compound; symmetry; case; functional; remark; result
zinc-blende indium phosphide; #216; antimony substituting for indium, q = +2, no scattering by free electrons or holes; r2SCAN + T-matrix and Boltzmann transport; "this method missed its lab check on dopants that give free carriers; the defect's scattering is probably a little low"; "critical defect concentration for a 10% drop in κL at 300 K 1.4e+19 per cm³; critical defect concentration for a 50% drop in κL at 300 K 2.2e+20 per cm³"
Lu₃BC₃; #63; r2SCAN-optimized geometry with lattice parameters a < b < c; PBEsol + Boltzmann transport with a constant mean free path; the same calculation in r2SCAN missed its lab check; "normal Hall coefficient at 295 K (low field along a, negative for n-type conduction) -13.9 ×10⁻¹⁰ m³/C; ordinary low-field Hall coefficient RH for B ∥ b at 295 K (negative for electrons) -12.2 ×10⁻¹⁰ m³/C; weak-field ordinary Hall constant at 295 K for a c-axis field (positive if hole-like) 18.5 ×10⁻¹⁰ m³/C; ordinary Hall coefficient R0 in the weak-field limit at 295 K, averaged over directions (negative for electron-like carriers) -2.54 ×10⁻¹⁰ m³/C"